First-principles data

PBE gives Ti3Ta2NbC6 [P3m1] (+0.8% biaxial strain in the (0001) plane) a calculated band gap of 0.00 eV.